pristine Pt(111), surface Pt atom (bonded to 9 Pt, and to C of the adsorbate; 0.2 Å above the adsorbate-free surface's top heavy atom; one of 3 alike) beside intact adsorbed Mo(CO)6, surface concentration Γ = 0.94 nm⁻² by PBEsol ΔSCF on r2SCAN+rVV10 geometries (remark: its lab check passed, but had no case like this; at best metastable, as a reacted form is lower) → Pt 4f7/2 binding energy (referenced to the Fermi level, calibrated to one measured line) 71.72 eV, EB(Pt 4f7/2) − EB(substrate Pt 4f7/2) 0.66 eV